{"formula": "Br1 H1 O1 Rb2", "sg": "P2₁/m", "case": "-0.5% axial strain in the [001] direction", "xc": "GGA-PBEsol", "volume per atom [Å³ per atom]": 25.5}
{"formula": "SrNiAuZn", "sg": "R3m", "case": "on the lattice of SrNiCuZn", "xc": "GGA-PBEsol", "density of states within about 0.2 eV of the Fermi energy [states/eV per atom]": 0.403, "Fermi-surface average of v_F [10⁵ m/s]": 5.518}
{"formula": "Al3 La2 Pt1", "sg": "R-3m", "case": "external pressure of 2 GPa", "xc": "HSEsol", "volume per atom [Å³ per atom]": 20.3}
{"formula": "CaAl2Ge2O8", "sg": "P-3", "xc": "mTASK", "remark": "doubtful", "m_h* (harmonic average over directions) [m₀]": 5.841}
{"formula": "La1 Pt1 Sb1", "sg": "P3m1", "xc": "GGA-PBEsol", "lowest optical phonon frequency at Γ (imaginary shown as negative) [cm⁻¹]": 46.75, "300 K lattice-scattering resistivity in the basal plane [μΩ cm]": 46.40, "e-ph resistivity at 300 K (I ∥ c) [μΩ cm]": 43.66, "dimensionless electron–phonon coupling λ_el-ph": 0.298, "electron mean free path (EMFP) at 300 K [nm]": 7.300}
{"formula": "As2 K1 Rb1 Zn2", "sg": "P-3m1", "xc": "LAK", "calculated smallest direct gap [eV]": 1.078}
{"formula": "LaGaOSeS", "sg": "P21/m", "xc": "MACE-MPA-0 (machine-learned potential)", "polycrystalline shear wave velocity [km/s]": 2.160, "Debye temperature derived from elastic moduli [K]": 267.1}
{"formula": "In3Al2P3N2", "sg": "R3m", "xc": "PET-OMat-S+D3(BJ) (machine-learned potential)", "volume per atom [Å³ per atom]": 19.1}
{"formula": "Ba1 K1 O6 Sc2", "sg": "P4/mmm", "xc": "GGA-PBEsol", "volume per atom [Å³ per atom]": 14.2}
{"formula": "Ba2 Bi1 O6 Sb1", "sg": "R-3", "case": "+2% biaxial strain in (0001), no Poisson relaxation", "xc": "GGA-PBEsol", "strain-induced change in total energy [meV atom⁻¹]": 11.24, "average in-plane normal stress (+ tensile, − compressive) [GPa]": 5.506}
{"formula": "Br1 H2 I3 In2", "sg": "Fmm2", "xc": "GGA-PBEsol", "effective mass of electrons [m₀]": 0.21}
{"formula": "Mg1 Pb4 Se4 Te1", "sg": "Imm2", "case": "cell parameters taken from Hg₄MgSe₄Te", "xc": "PET-OMat-S (machine-learned potential)", "remark": "without LO-TO splitting", "highest phonon wavenumber at q = 0 (without LO–TO splitting) [cm⁻¹]": 386}